tetragonal GeSb$_{2}$Se$_{4}$ (I$\bar{4}$m2) was studied in PW91, where its formation energy per atom equals -0.18 eV/atom.
tetragonal In$_{8}$O$_{8}$STe$_{3}$ (P4/mmm) was studied in MACE-MPA-0 (machine-learned potential), where its volume per atom equals 17.5 Å3/atom.
Within GFN1-xTB (tight binding), SnGeSi (Imm2) (+1.6% biaxial strain in the (100) plane) is found to have a volume per atom of 26.1 Å3/atom.
Within GFN1-xTB (tight binding), tetragonal SnSiGe$_{2}$ (P$\bar{4}$m2) ((001) in-plane biaxial strain of +2%) is found to have a volume per atom of 25.6 Å3/atom.
orthorhombic yttrium indium nitride Y$_{3}$In$_{5}$N$_{8}$ (Cmm2) ((001) in-plane biaxial strain of -2.4%) was studied in HSE06@PBE, where its calculated min. direct gap equals 2.357 eV.
orthorhombic HfGeO$_{4}$ (Cmmm) ((001) in-plane biaxial strain of -3%) was studied in MS2, where its calculated min. direct gap equals 2.170 eV.
orthorhombic VNiGe$_{2}$Si$_{2}$ (F222) was studied in PBE, where its a equals 4.571 Å, its cell parameter along the b axis equals 7.991 Å, its c equals 9.150 Å, its mass density equals 6.181 g/cm³ and its mean NN distance equals 2.639 Å.
Within GFN1-xTB (tight binding), cubic Sn$_{3}$SiGe$_{4}$ (P$\bar{4}$3m) is found to have a volume per atom of 26.7 Å3/atom.
monoclinic cesium rubidium manganese oxide Cs$_{4}$Rb$_{2}$Mn$_{2}$O$_{5}$ (C2/m) was studied in PBE+U, where its a equals 7.359 Å, its cell parameter along the b axis equals 12.69 Å, its c equals 7.344 Å and its β angle of the conventional unit cell equals 91.00 degrees.
beta-SnSe (-1% [100] uniaxial strain) was studied in HSE06@PBE (remark: doubtful: the k-points may have missed a band edge, or a crossing of bands), where its calculated electronic band gap equals 0.61 eV. Experiment gives unstrained SnSe (layered orthorhombic, Pnma) a band gap of 0.86 eV (298 K).
Ti2SSe3 (P-3m1) (P-3m1 order with 12% unlike pairs) was studied in PBE+D3(BJ), where its electronic DOS in a window of about ±0.4 eV centered on the Fermi energy equals 0.312 states/eV per atom and its configurational energy (P3m1 ordering taken as zero) equals 0.406 meV/atom.
Within r2SCAN, orthorhombic gallium aluminum arsenide Ga$_{4}$AlAs$_{5}$ (Imm2) (+2.25% [010] uniaxial strain) is found to have a calculated min. direct gap of 1.078 eV. When Al0.2Ga0.8As (alloy, F-43m) is measured, the band gap is 1.76 eV (film, low temperature, -400 mV bias, photocurrent onset).
Within PBEsol+D3(BJ), InGa3O6 (Cm) is found to have a hole effective mass (harmonic mean over directions) of 2.598 m_e.
trigonal NbWS$_{2}$Se$_{2}$ (P3m1) ((0001) in-plane biaxial strain of -0.8%) was studied in PBE+D3(BJ), where its volume per atom equals 18.9 Å3/atom.
Within rev-vdW-DF2, hexagonal titanium molybdenum rhenium telluride TiMo$_{2}$ReTe$_{8}$ (P$\bar{6}$m2) (under an applied pressure of 2 GPa) is found to have a ΔV/V$_{0}$ of -4.925 %.
rhombohedral scandium aluminum nitride Sc$_{4}$Al$_{3}$N$_{7}$ (R$\bar{3}$m) ((0001) in-plane biaxial strain of +2%) was studied in r2SCAN, where its volume per atom equals 10.4 Å3/atom.
Within PBEsol, tetragonal GeSc$_{2}$Te$_{4}$ (I$\bar{4}$m2) is found to have a volume per atom of 28.0 Å3/atom.
tetragonal intermetallic PdPtNi$_{6}$ (P4/mmm) was studied in PET-OMat-S (machine-learned potential) (remark: without LO-TO splitting), where its highest-frequency Γ mode without LO–TO splitting equals 260 1/cm.
Within rVV10, Mo2S3Se (P3m1) (remark: without LO-TO splitting) is found to have a highest-frequency Γ mode without LO–TO splitting of 377 1/cm.
Within PET-MAD-S 1.6 (machine-learned potential), tetragonal tungsten molybdenum oxide W$_{2}$MoO$_{9}$ (P4/mmm) is found to have a volume per atom of 13.7 Å3/atom.
Within SevenNet-l3i5 (machine-learned potential), Fe2Pd (P-6m2) is found to have an incompressibility of 176 GPa.
Within PET-OMat-S (machine-learned potential), tetragonal Zr$_{2}$GeSiO$_{8}$ (I$\bar{4}$) ((110) in-plane biaxial strain of -1.5%) is found to have an E$_{strain}$ of 5.014 meV/atom and an average in-plane stress (tensile positive) of -5.220 GPa.
monoclinic SnSiO$_{4}$ (Pc) (+2% [010] uniaxial strain) was studied in r2SCAN (remark: doubtful), where its hole effective mass (harmonic mean over directions) equals 5.183 m_e.
Within PBEsol, a 2D form of tin oxide SnO is found to have a lowest zone-centre optic mode frequency (negative when imaginary) of 94.37 1/cm.